Calculated properties

The (131) surface of LaNiGa2 (Cmmm) was studied in PET-MAD, where its adsorption energy of whole NH3 by a learned potential, which relaxed the structures equals -0.92 eV.